[r2SCAN+rVV10] a vacancy of S in free-standing monolayer WS2 (2H) under 2% biaxial tension: most stable charge with Fermi level in mid gap = 0.00 e
[dielectric-dependent range-separated hybrid r2SCAN] (O2)_S defect in isolated 1L 1T-ZrS2: most stable charge with Fermi level in mid gap = 0.00 e, highest stable charge = 2 e, lowest stable charge = -2 e
[dielectric-dependent range-separated hybrid r2SCAN] F on S's site in free-standing monolayer 1T-HfS2: most stable charge with Fermi level in mid gap = 1 e, highest stable charge = 1 e, lowest stable charge = 0.00 e
[dielectric-dependent range-separated hybrid r2SCAN] Os_Mo in free-standing monolayer 2H-MoSe2: most stable charge with Fermi level in mid gap = 0.00 e, highest stable charge = 2 e, lowest stable charge = -1 e